Computed values

[HSE] triclinic ordered CuAs1.5P0.5 in P-1: calculated band gap = 1.17 eV